Computed values

cubic intermetallic ScMgPdAl (F-43m) was studied in DFT-r2SCAN, where its r2SCAN electron-phonon resistivity at 300 K in the lowest-resistivity direction equals 33.58 μΩ cm, its maximum-to-minimum directional resistivity ratio from the r²SCAN functional equals 1, its r2SCAN electron-phonon resistivity at 77 K in the Ziman approximation equals 4.80 μΩ cm, its temperature coefficient of the phonon-limited resistivity at 300 K in r2SCAN equals 0.38 % per K, its Drude momentum relaxation time at T = 300 K calculated with r²SCAN equals 39.8 fs and its ħω_p (r²SCAN) equals 1.91 eV.